MnP-type NiSi with S substituted on Ni sites at the (101) twin boundary, solute coverage of one atom per 1.01 nm²
functional: DFT-r2SCAN
remark: not checked against measurements; the solute relaxes over 1 Å off that site
segregation energy at the most stable site, relative to a substitutional site in bulk NiSi (negative = favorable segregation): -1.84 eV

Si substituting for Ni at the coincidence interface of Pnma NiSi(010) with Ta-terminated WC-type TaN(0001), interface supercell with 5:19 surface cells, twist 7.4°, TaN strain components 3.5% and -3%, 1 antisite atom per 1.42 nm²
functional: DFT-r2SCAN
remark: not checked against measurements; an idealized interface, with no sites tried inside the TaN
segregation energy at the most stable site, relative to a substitutional site in bulk NiSi (negative = favorable segregation): -2.39 eV